Simulation summary

[DFT-r2SCAN] intermetallic Nb₁₄WMn [P4/mmm]: modulus of rigidity (G) = 40.4 GPa, E-modulus = 112 GPa, Poisson ratio = 0.39, crystal density = 9.06 g/cm^3, B = 168 GPa, universal elastic anisotropy (A_U) = 0.81